Within rev-vdW-DF2, Fe2Co3Ge (space group P-3m1) (-1% uniaxial strain along [0001]) is found to have a mean density of states in a window of roughly ±0.2 eV centred on EF of 0.955 states/eV per atom, a degree of spin polarisation around EF of -62.99 % and a largest atomic spin magnetic moment of 2.753 μB.
Mg2AuN (space group R3m) was studied in PET-OMAD-S (machine-learned potential) (remark: without LO-TO splitting), where its highest Γ-point phonon frequency equals 515 cm⁻¹.